{"formula": "D03 Fe3Ga", "sg": "Fm-3m, #225", "case": "Ni dopant on a Ga site, 12.5% Ni", "xc": "PBEsol+DMFT", "maximum long-time d-shell magnetic moment in the paramagnetic phase [μB]": 2.268, "largest unscreened (instantaneous) d-shell local moment [μB]": 2.571}